Calculated properties

crystal; case; functional; remark; energy change from the isolated neutral site and gaseous H2 to the initial state [eV]; apparent reaction barrier measured from the isolated neutral site and gaseous H2 [eV]; energy of the final state with respect to the neutral site plus free H2 [eV]
an O vacancy near the interface of Si4O5N2 on Si(001); 1.3 Å into the Si from interface 2, total charge 0, reaction: Si-Si + H2 → Si-H + H-Si; r2SCAN; "one path at one site in one model; not checked against measurements"; 0.50; 1.49; 0.05